Calculations on SnPtS4 (space group P2/m) (ε_biax = +0.5% in the (100) plane) with GW (G0W0 from PBE) yield a calculated lowest direct bandgap of 1.625 eV.
Calculations on WHfS2Se2 (space group Pm) (on the lattice of WMoS2Se2) with r2SCAN+D3(BJ) yield a mean nearest-neighbour (NN) spacing of 2.456 Å and an average distance from the Hf site to its 6 nearest neighbors of 2.541 Å.
Calculations on a two-dimensional (2D) nanosheet of ordered W0.5Mo0.5Se2 (strained +2% along both in-plane axes) with PBE+SOC yield a calculated band gap E_g of 1.08 eV.
Calculations on PtAuCu2Zn4 (space group Pmmm) with SevenNet-l3i5 (machine-learned potential) yield a minimum optical phonon frequency ω_min at the Γ point (imaginary modes negative) of 58.22 cm^-1.
Calculations on β-silicon tetrabromide ([001] axis strained uniaxially by -1.5%) with r2SCAN+D3(BJ) yield a first-shell Si bond distance (max.) of 2.196 Å.
With DFT-PBEsol, we obtain for ordered Mg0.5Cd0.5S0.5Se0.5 (space group Pmm2) (ε_biax = -3% in the (001) plane) a strain energy of 6.862 meV/atom and a mean in-plane stress σ_∥ (positive = tensile) of -1.492 GPa.
With DFT-PBE, we obtain for FeNi3B4 (space group Pm) (remark: doubtful: it includes the strain energy of another functional's geometry) an E_form of -0.29 eV/atom.
Calculations on cubic tricobalt tetroxide (applied [001]–[110] shear of +1.8%) with DFT-PBE yield a calculated band gap E_g of 0.27 eV.
Calculations on Sn2ZrTiO6 (space group P4/mmm) (at 4 GPa) with DFT (LDA) yield a calculated lowest direct bandgap of 1.098 eV.
With PBE+D3(BJ), we obtain for ordered GaTe0.5S0.5 (space group P-6m2) a minimum optical phonon frequency ω_min at the Γ point (imaginary modes negative) of 23.14 cm^-1.
Calculations on Bi2Te (space group P-3m1) (ε_biax = +0.75% in the (0001) plane) with DFT (LDA) yield a calculated band gap E_g of 0.00 eV.
Experimentally, CoSO4 (α, Cmcm) at ambient pressure has an ordered moment of 3.3 μB (for Co, 4.2 K). Calculations on α-cobalt(II) sulfate (under 1.5 GPa pressure) with DFT-HSE06 yield a largest atomic spin magnetic moment of 2.622 Bohr magnetons.
With DFT-PBE, we obtain for ScInO3 (space group R3c) (ε_biax = +1.5% in the (10-10) plane) a reciprocal of the direction-averaged inverse hole effective mass of 1.685 m_e.
Experiment gives unstrained TiCl4 (phase not stated) a density of 2.06 g/cm³ (194 K, solid). With PBE+D3(BJ), we obtain for TiCl4 (space group P2/c) (-0.8% biaxial strain in the (001) plane) an a of 6.060 Å, a lattice parameter b of 7.158 Å, a c-axis length of 5.919 Å, a D_calc of 2.571 g/cm³, a mean nearest-neighbour (NN) spacing of 2.256 Å and a shortest bond length from Cl to its first coordination sphere of 2.188 Å.
With HSE06@PBE, we obtain for ordered Sn0.5Ge0.5Si2N4 (space group Pm) a calculated lowest direct bandgap of 4.149 eV.
Measurements on AlN (F-43m) find a band gap of 5.34 eV (zincblende). With GW (G0W0 from PBE), we obtain for zinc-blende aluminum nitride a calculated band gap E_g of 4.65 eV.
Calculations on ScNbC2 (space group R-3m) (-0.5% biaxial strain in the (0001) plane) with DFT-PBEsol yield a strain along the (0001) plane normal of 0.311 %.
With MACE-MPA-0 (machine-learned potential), we obtain for SiSn (space group Pmma) (-3% uniaxial strain along [010], other dimensions held) (remark: without LO-TO splitting) a maximum zone-center phonon frequency (no LO-TO splitting) of 402 cm^-1.
With DFT-PBEsol, we obtain for ordered W0.75Mo0.25O3 (space group P4mm) ((001) biaxial strain, ε_∥ = +1.5%, ε_⊥ = 0) a mean nearest-neighbour (NN) spacing of 1.841 Å, a shortest bond length from Mo to its first coordination sphere of 1.739 Å and a first-shell Mo bond distance (max.) of 1.918 Å.
Calculations on InCrO3 (space group R3c) ((11-20) biaxial strain, ε_∥ = +2%, ε_⊥ = 0) with DFT-PBE yield a mean nearest-neighbour (NN) spacing of 2.045 Å, a shortest bond length from Cr to its first coordination sphere of 2.010 Å and a first-shell Cr bond distance (max.) of 2.105 Å.
Calculations on Co3Pd (space group Imm2) ((010) biaxial strain, ε_∥ = -3.6%, ε_⊥ = 0) with DFT-PBEsol yield a mean nearest-neighbour (NN) spacing of 2.437 Å, a shortest bond length from Pd to its first coordination sphere of 2.436 Å and a first-shell Pd bond distance (max.) of 2.526 Å.
With PBE+U, we obtain for Na3BiFe2O6 (space group C2/m) an a of 5.602 Å, a lattice parameter b of 9.720 Å, a c-axis length of 5.829 Å and a conventional unit-cell parameter β of 108.7 °.
With DFT-PBEsol, we obtain for Ga2AlAs3 (space group Imm2) (+2% uniaxial strain along [010]) a minimum optical phonon frequency ω_min at the Γ point (imaginary modes negative) of 75.07 cm^-1.
Calculations on Nb3W3Zn4 (space group Amm2) (-1.2% biaxial strain in the (010) plane) with DFT-PBE yield a first-shell Nb bond distance (max.) of 3.002 Å and a strain along the (010) plane normal of 0.955 %.